Calculated properties

Mo2 Nb1 Re1 Se8 (space group Pmm2, orthorhombic), -1.5% biaxial strain parallel to (010) by r2SCAN+rVV10 -> longest Nb–neighbour distance in the first coordination sphere 2.559 angstrom, strain along the (010) plane normal 0.522 %